Simulation summary

## zincblende InP (F-43m), point defect Au_{In}, charge +1, spin 3/2, about Td symmetry, nucleus: In with 4 P at 2.55 to 2.59 Å, 4.14 Å from the atom with the most spin, mean of 12 alike
HSE06 hybrid DFT results
remark: the ground state is unsure; the isotropic part lacks core polarization
smallest-magnitude principal value of the ¹¹⁵In hyperfine tensor: -13.9 MHz
intermediate-magnitude principal value of the ¹¹⁵In hyperfine tensor: -22.9 MHz
principal ¹¹⁵In hyperfine coupling constant of largest magnitude: -23.5 MHz